DFT results

amorphous mixed oxide of indium, gallium and zinc in the atomic proportions 2:3:1, metal with a share of the trapped electrons at interstitial H (charge -1; with two electrons trapped on metals) | LAK on r²SCAN geometries (remark: such values missed their lab check, which had only other elements; a learned potential made the glass; most sites may ionize in a larger cell; some sites include a lasting rearrangement of the glass; most sites are probably less stable than at charge +1) | mean absolute nuclear quadrupole coupling constant C_Q of indium-115 across 7 sites where that atom is indium: 262 MHz | ¹¹⁵In C_Q magnitude (min. of 7 In sites): 168 MHz | ¹¹⁵In C_Q magnitude (max. of 7 In sites): 352 MHz | ¹¹⁵In C_Q magnitude std. dev. (1σ, 7 In sites): 66 MHz
aqueous cleavage of the Si-H bond of Si(SiH3)(NH2)(OH)-H (a cluster model of silicon with nitrogen) by OH⁻, 3 additional explicit water molecules, 1 M etchant, associative mechanism | ωB97M-V/C-PCM//B3LYP-D4 (remark: this method missed its lab check) | overall free-energy barrier ΔG‡ (25 °C, largest climb from the reactants or any earlier minimum): 42.4 kJ/mol | per-bond log10 TST rate (rate in s⁻¹) for 1 M etchant at T = 25 °C: 5.4
isolated B⁰–Se⁰ atom pair, lowest electronic state found, head-on collision, vs. center-of-mass energy | scalar-relativistic r²SCAN (remark: not checked against measurements) | r_min at 1000 eV: 0.3524 Å | r_min at 3000 eV: 0.2111 Å
arsenic triselenide (As2Se3) [C2/m], F(Se) center, 4i lattice site, nearest-neighbour shell of 3 As atoms, mean separation 2.64 Å | HSE06 hybrid DFT | dNN(F–As) at q = +1: 1.79 Å | F displacement from the ideal lattice site, charge state +1: 0.87 Å | dNN(F–As) at q = -1: 1.80 Å | F displacement from the ideal lattice site, charge state -1: 1.01 Å
reduced-density amorphous InGaZnO4 (ρ = 5.24 g cm⁻³), In atom (neighbours O at 2.16, 2.18, 2.19 and 2.33 Å; H at 1.73 Å; nearest metal In at 3.16 Å; 1.73 Å from the defect) at interstitial H (charge -1; as H on metal; nearest metals In at 1.7 Å, Ga at 3.1 Å, Ga at 3.5 Å, Zn at 3.7 Å and Ga at 3.7 Å) | r2SCAN meta-GGA (remark: not checked against measurements; a learned potential made the glass; usually not the lowest form at this charge; without the cell's charged background, about 0.2 eV higher per unit of positive charge; with the core hole its sign may differ) | ΔEB(In 1s, initial state) with respect to the pristine-film In average: 0.48 eV | In 1s BE shift (initial state only, same atom, defective minus pristine): -0.64 eV
[BiCl3(H2O)3] + Cl⁻ = [BiCl4(H2O)2]⁻ + H2O in water | ωB97M-V/C-PCM//B3LYP-D4 with no outer waters (remark: the same calculation in ωB97M-V/SMD missed its lab check) | log K for binding at 25 °C: 6.1
aqueous [MoO2(H2PO4)2(H2O)2], octahedral, singlet, ligand bound by 2 phosphoryl O, protonated at phosphoryl O ×4; ligand, in any protonation state: phosphate | ωB97M-V/SMD//B3LYP-D4 with 12 explicit outer waters | Σq_IAO(outer H2O): 0.38 e
gas-phase dissociative electron attachment e⁻ + MoCp(OH) → MoCp⁻ + OH | PBE0-D3(BJ)//ωB97X-D3(BJ) (remark: not checked against measurements) | minimum energy thermochemically required for the reaction at 0 K: 4.26 eV
a bilayer of MoSSe (Se-Mo-S from the bottom) on MoSSe (S-Mo-Se from the bottom) in AbA BcB stacking, sites lettered from the bottom, anions in capitals, doped by two symmetric gates, carriers at 300 K, atoms held fixed, steps are vacuum above minus below, each extrapolated to the plane midway between the outermost atoms | rev-vdW-DF2 with spin-orbit coupling (remark: the same calculation in r2SCAN+rVV10 missed its lab check) | potential step ΔV at 3×10¹³ cm⁻² electron doping: -17.7 mV
AlN(10-10) surface with every topmost Al capped by one NH2 and every topmost N by one H, surface N atom (bonded to 3 Al, and to Al of the adsorbate; 1.7 Å below the adsorbate-free surface's top heavy atom) beside the adsorbed product of the step N-H* + AlMe3 → N-AlMe2* + CH4, coverage = 1.08/nm2 | HSE06 ΔSCF on r²SCAN+rVV10 geometries (remark: its lab check passed, but had no case like this; the product may have lower forms) | N 1s core-level binding energy (CLBE, from the surface's pre-adsorption vacuum level, aligned to one measured peak): 400.98 eV | N 1s core-level shift with respect to the substrate line: 0.04 eV
reaction SiI3(g) + e⁻ → SiI2(g) + I⁻(g) | r²SCAN-D4//ωB97X-D3(BJ) (remark: not checked against measurements) | minimum energy thermochemically required for the reaction at 0 K: -1.20 eV
perfect crystal of bcc Mo, mode I loading normal to (111) at 0 K, fixed cross-section, no shear, slip suppressed by the minimum cell size, tension positive | RPBE | normal component of stress at 32.25% extension: 40.2 GPa | normal component of stress at 33% extension: 40.2 GPa | normal component of stress at 36% extension: 39.9 GPa | normal component of stress at 39% extension: 39.8 GPa